First-principles data

When a (11-20) slab of CaRuO3 (calcium ruthenium trioxide) (R-3c) (5.5 Å thick layer) is calculated with HSE06 (remark: doubtful: the run may have ended in a false, metastable or unconverged electronic or spin state), the electron affinity is 3.99 eV. When a (11-20) slab of HLuTe (P-6m2) (7.7 Å thick layer) is calculated with PBEsol, the electron affinity is 3.47 eV. We ran HISS on a (11-20) slab of CsF6Re (R-3) (4.0 Å thick layer) and found that its electron affinity is 4.94 eV. When a (110) slab of Ga2O7Si2 (C2/m) (14.5 Å thick layer) is calculated with PBEsol, the electron affinity is 4.88 eV. We ran LAK on a (100) slab of KNa2Se4V (I-42m) (11.2 Å thick layer) and found that its electron affinity is 4.47 eV. When the (11-20) surface of ZnCN2 (R-3m) (9.7 Å film) is calculated with HSEsol, the electron affinity is 3.17 eV. When a (010) slab of Bi3ScSe6 (P2_1/m) (8.0 Å thick layer) is calculated with PBEsol, the electron affinity is 4.43 eV. We ran HISS on a (110) slab of Cs2F6GaRb (Fm-3m) (12.9 Å thick layer) and found that its electron affinity is 1.30 eV. We ran LDA on the (001) surface of RbZnI3 (C2/m) (11.7 Å film) and found that its electron affinity is 2.46 eV. We ran HSEsol on the (010) surface of InGaSb2 (Pmn21) (18.0 Å film) and found that its electron affinity is 3.98 eV. When a (100) slab of BGaInSb3 (Imm2) (4.1 Å thick layer) is calculated with r2SCAN, the electron affinity is 3.94 eV. We ran optB88-vdW on the (001) surface of Li3Ba2NbN4 (C2/c) (19.1 Å film) and found that its electron affinity is 1.72 eV. We ran mTASK on a (11-20) film of CdInSbSe (thickness ≈ 9 Å, indices referred to the ordered cell, Bi substituted for the outermost Sb) and found that its electron affinity is 2.77 eV. We ran HSE03 on a (100) slab of GaTaO4 (gallium tantalate) (C2/m) (18.0 Å thick layer) and found that its electron affinity is 2.54 eV. We ran r2SCAN+rVV10 on a sheet of InS4Sb (P2/m) (3 monolayers) and found that its electron affinity is 6.02 eV. We ran PBEsol on a (010) slab of β-boron oxide (Cmc2_1) (9.2 Å thick layer) and found that its electron affinity is 1.52 eV. When a (11-20) slab of ClHOSr (P6_3mc) (6.2 Å thick layer) is calculated with AM05, the electron affinity is 0.75 eV. When a (010) slab of ClGdO3Se (Pnma) (10.5 Å thick layer) is calculated with r2SCAN, the electron affinity is 3.16 eV. When a (010) slab of CaWO4 (calcium tungstate) (P2/c) (17.3 Å thick layer) is calculated with revTPSS, the electron affinity is 3.15 eV. We ran MS0 on a sheet of In2S2Se and found that its electron affinity is 5.82 eV. We ran r2SCAN+D3(BJ) on a (010) slab of BaF8Mo2 (Immm) (12.5 Å thick layer) (remark: not the ground state) and found that its electron affinity is 3.48 eV. We ran HSE06 on a (010) slab of Cl6CsV (C2/m) (13.8 Å thick layer) and found that its electron affinity is 5.99 eV. When a (110) slab of Cd2SSe (I-42d) (8.4 Å thick layer) is calculated with HISS, the electron affinity is 3.95 eV. When a (110) slab of GeIn2Te (I-42d) (4.5 Å thick layer) is calculated with HSE06, the electron affinity is 3.52 eV.